{"compound": "orthorhombic dicalcium stannate", "space_group": "Pbam", "system": "lithium interstitial", "method": "r²SCAN", "relaxation volume of one Li interstitial [Å^3]": 11.2, "Li-induced change in net cell magnetic moment (one atom added) [μB]": 0.00}
{"compound": "ThSiO4", "space_group": "P21/c", "method": "HSE", "calculated bandgap energy [eV]": 6.97}
{"compound": "tetragonal Nb5Te4", "space_group": "I4/m", "system": "(1 0 0) face", "method": "r2SCAN+rVV10", "specific surface energy [J/m²]": 0.64}
{"compound": "monoclinic SnHgAg2TeSe3", "space_group": "Cm", "method": "r2SCAN+rVV10", "net magnetization [μB/atom]": 0.00}